Calculated properties

monoclinic tetrathiafulvalene (C₆H₄S₄) (pressure: 1.5 GPa) was studied in r2SCAN+rVV10, where its calculated smallest direct gap equals 1.191 eV.

orthorhombic LaInHgS₃ [Cmcm, No. 63] (-1% uniaxial strain parallel to [100]) was studied in PBEsol, where its calculated smallest direct gap equals 0.963 eV.